Calculated properties

Task: estimate the scalar-relativistic CCSD(T) result for the Se + Te system (two neutral atoms in free space) (state: lowest found, energy reference: free atoms) (remark: not checked against measurements).
Answer: potential energy of interaction with the atoms 0.35 Å apart 7121.3 eV, potential energy of interaction with the atoms 0.8 Å apart 533.8 eV, potential energy of interaction with the atoms 0.9 Å apart 327.4 eV, potential energy of interaction with the atoms 1 Å apart 206.9 eV, potential energy of interaction with the atoms 1.1 Å apart 134.7 eV and potential energy of interaction with the atoms 1.2 Å apart 89.36 eV

Q: What does scalar-relativistic CCSD(T) give for an isolated pair of neutral Sc and Y atoms (lowest electronic state found, relative to the separate atoms) (remark: not checked against measurements)?
A: The potential energy of interaction with the atoms 0.4 Å apart is 2750.8 eV, the potential energy of interaction with the atoms 0.45 Å apart is 1954.1 eV, the potential energy of interaction with the atoms 0.5 Å apart is 1436.4 eV, the potential energy of interaction with the atoms 0.6 Å apart is 837.5 eV, the potential energy of interaction with the atoms 0.7 Å apart is 514.2 eV and the potential energy of interaction with the atoms 0.8 Å apart is 322.2 eV.

Q: What does scalar-relativistic Hartree-Fock give for the Ga + I system (two neutral atoms in free space) (state: lowest found, energy reference: free atoms) (remark: not checked against measurements)?
A: The potential energy of interaction with the atoms 0.7 Å apart is 792.6 eV, the potential energy of interaction with the atoms 0.8 Å apart is 483.9 eV, the potential energy of interaction with the atoms 0.9 Å apart is 295.9 eV, the potential energy of interaction with the atoms 1 Å apart is 184.1 eV, the potential energy of interaction with the atoms 1.1 Å apart is 117.7 eV and the potential energy of interaction with the atoms 1.2 Å apart is 77.22 eV.

Task: estimate the scalar-relativistic r2SCAN result for an isolated pair of neutral Zn and Ta atoms (lowest electronic state found, relative to the separate atoms) (remark: not checked against measurements; lacks spin-orbit coupling, which matters here).
Answer: potential energy of interaction with the atoms 1 Å apart 157.3 eV, potential energy of interaction with the atoms 1.1 Å apart 98.48 eV, potential energy of interaction with the atoms 1.2 Å apart 62.46 eV, potential energy of interaction with the atoms 1.3 Å apart 40.17 eV, potential energy of interaction with the atoms 1.4 Å apart 26.20 eV and potential energy of interaction with the atoms 1.5 Å apart 17.25 eV

Q: What does scalar-relativistic Hartree-Fock give for the La + Os system (two neutral atoms in free space) (state: lowest found, energy reference: free atoms) (remark: not checked against measurements; lacks spin-orbit coupling, which matters here)?
A: The potential energy of interaction with the atoms 1.8 Å apart is 5.326 eV and the potential energy of interaction with the atoms 2 Å apart is 1.380 eV.

Q: What does scalar-relativistic MP2 give for an isolated pair of neutral Pd and Xe atoms (lowest electronic state found, relative to the separate atoms) (remark: not checked against measurements)?
A: The potential energy of interaction with the atoms 1 Å apart is 281.1 eV, the potential energy of interaction with the atoms 1.1 Å apart is 177.8 eV, the potential energy of interaction with the atoms 1.2 Å apart is 112.8 eV, the potential energy of interaction with the atoms 1.3 Å apart is 71.84 eV, the potential energy of interaction with the atoms 1.4 Å apart is 45.91 eV and the potential energy of interaction with the atoms 1.5 Å apart is 29.25 eV.

Task: estimate the scalar-relativistic PBE0 result for the Mg + Cu system (two neutral atoms in free space) (state: lowest found, energy reference: free atoms) (remark: not checked against measurements).
Answer: potential energy of interaction with the atoms 1 Å apart 53.72 eV, potential energy of interaction with the atoms 1.1 Å apart 33.59 eV, potential energy of interaction with the atoms 1.2 Å apart 21.50 eV, potential energy of interaction with the atoms 1.3 Å apart 14.03 eV, potential energy of interaction with the atoms 1.4 Å apart 9.218 eV and potential energy of interaction with the atoms 1.5 Å apart 6.004 eV

Q: What does scalar-relativistic MP2 give for the Sc + Nb system (two neutral atoms in free space) (state: lowest found, energy reference: free atoms) (remark: not checked against measurements; less sure, as one determinant describes the pair poorly)?
A: The potential energy of interaction with the atoms 2 Å apart is -2.431 eV.

Task: estimate the scalar-relativistic ωB97M-V result for the Be + Cd system (two neutral atoms in free space) (state: lowest found, energy reference: free atoms) (remark: not checked against measurements).
Answer: potential energy of interaction with the atoms 0.4 Å apart 776.6 eV, potential energy of interaction with the atoms 0.45 Å apart 567.1 eV, potential energy of interaction with the atoms 0.5 Å apart 426.6 eV, potential energy of interaction with the atoms 0.6 Å apart 256.1 eV, potential energy of interaction with the atoms 0.7 Å apart 157.4 eV and potential energy of interaction with the atoms 0.8 Å apart 96.30 eV

Task: estimate the scalar-relativistic CCSD(T) result for the V + Sb system (two neutral atoms in free space) (state: lowest found, energy reference: free atoms) (remark: not checked against measurements).
Answer: potential energy of interaction with the atoms 2.2 Å apart -1.188 eV

Task: estimate the scalar-relativistic r2SCAN result for the N + Cr system (two neutral atoms in free space) (state: lowest found, energy reference: free atoms) (remark: not checked against measurements).
Answer: potential energy of interaction with the atoms 0.1 Å apart 12037.0 eV, potential energy of interaction with the atoms 0.125 Å apart 8405.9 eV, potential energy of interaction with the atoms 0.15 Å apart 6143.1 eV, potential energy of interaction with the atoms 0.2 Å apart 3541.0 eV, potential energy of interaction with the atoms 0.25 Å apart 2191.7 eV and potential energy of interaction with the atoms 0.3 Å apart 1442.2 eV

Task: estimate the scalar-relativistic r2SCAN result for an isolated pair of neutral Fe and Nb atoms (lowest electronic state found, relative to the separate atoms) (remark: not checked against measurements).
Answer: potential energy of interaction with the atoms 0.25 Å apart 10830.3 eV, potential energy of interaction with the atoms 0.3 Å apart 7076.0 eV, potential energy of interaction with the atoms 0.35 Å apart 4711.9 eV, potential energy of interaction with the atoms 0.4 Å apart 3280.7 eV, potential energy of interaction with the atoms 0.45 Å apart 2349.1 eV and potential energy of interaction with the atoms 0.5 Å apart 1714.1 eV

Task: estimate the scalar-relativistic Hartree-Fock result for the He + Pb system (two neutral atoms in free space) (state: lowest found, energy reference: free atoms) (remark: not checked against measurements).
Answer: potential energy of interaction with the atoms 0.35 Å apart 765.2 eV, potential energy of interaction with the atoms 0.4 Å apart 543.1 eV, potential energy of interaction with the atoms 0.45 Å apart 394.0 eV and potential energy of interaction with the atoms 0.5 Å apart 292.1 eV

Task: estimate the scalar-relativistic PBE0 result for the Si + Cs system (two neutral atoms in free space) (state: lowest found, energy reference: free atoms) (remark: not checked against measurements).
Answer: potential energy of interaction with the atoms 0.25 Å apart 8082.7 eV, potential energy of interaction with the atoms 0.3 Å apart 5390.6 eV, potential energy of interaction with the atoms 0.35 Å apart 3694.3 eV, potential energy of interaction with the atoms 0.4 Å apart 2592.4 eV, potential energy of interaction with the atoms 0.45 Å apart 1880.0 eV and potential energy of interaction with the atoms 0.5 Å apart 1407.7 eV

Q: What does scalar-relativistic r2SCAN give for the O + Ir system (two neutral atoms in free space) (state: lowest found, energy reference: free atoms) (remark: not checked against measurements; lacks spin-orbit coupling, which matters here)?
A: The potential energy of interaction with the atoms 0.8 Å apart is 150.4 eV, the potential energy of interaction with the atoms 0.9 Å apart is 84.31 eV, the potential energy of interaction with the atoms 1 Å apart is 46.44 eV, the potential energy of interaction with the atoms 1.1 Å apart is 23.91 eV, the potential energy of interaction with the atoms 1.2 Å apart is 10.36 eV and the potential energy of interaction with the atoms 1.3 Å apart is 2.419 eV.

Task: estimate the scalar-relativistic r2SCAN result for the O + Cl system (two neutral atoms in free space) (state: lowest found, energy reference: free atoms) (remark: not checked against measurements).
Answer: potential energy of interaction with the atoms 0.35 Å apart 907.5 eV, potential energy of interaction with the atoms 0.4 Å apart 651.2 eV, potential energy of interaction with the atoms 0.45 Å apart 484.7 eV, potential energy of interaction with the atoms 0.5 Å apart 371.9 eV, potential energy of interaction with the atoms 0.6 Å apart 224.6 eV and potential energy of interaction with the atoms 0.7 Å apart 126.3 eV